Calculated properties

compound & space group & functional & formation enthalpy [eV/atom] \\
\hline
monoclinic SrSnV2O8 & C2/c, monoclinic & r²SCAN & -2.6 \\
monoclinic BiAlGeO5 & C2/c, monoclinic & r²SCAN & -2.1 \\